| Formula | System | Theory | Remark | Nearest-neighbour W–Mo spacing (minimum) [angstrom] | Tungsten solute charge by Bader partitioning [e] | Increase in normal expansion over the pure, solute-free grain boundary [angstrom] |
|---|---|---|---|---|---|---|
| W-doped Σ3 (110) twist grain boundary of bcc Mo | on Mo sites, solute coverage 1.19 atoms/nm² | r2SCAN | the solute's site lies off the boundary plane | 2.71 | -0.14 | 0.00 |